First-principles data

When an O atom (bonded to 4 In; 2.94 Å from the defect) at an O vacancy (charge 0; the missing O was bonded to 4 In; nearest metals In at 1.7 Å, In at 2.0 Å, In at 2.5 Å, In at 2.9 Å and Zn at 3.7 Å) in amorphous mixed oxide of indium, gallium and zinc in the atomic proportions 10:1:1 is calculated with r2SCAN meta-GGA (remark: such values missed their lab check; a learned potential made the glass), the nuclear quadrupole coupling constant C_Q of ¹⁷O is -2.13 MHz and the EFG tensor asymmetry is 0.32.